| formula | symmetry | case | theory | computed band gap [eV] |
|---|---|---|---|---|
| tetragonal Sc5SnBi4(100) surface | I4/m | thickness t = 9.4 Å | HISS | 0.00 |